Simulation summary

orthorhombic ordered Cd0.2Hg0.6Mg0.2Se (Imm2) (at 3 GPa) was studied in B3LYP, where its calculated Eg equals 1.07 eV.
Within revM11, orthorhombic C8O4Se2 (Pnnm) (at 2 GPa) is found to have a calculated Eg of 6.95 eV.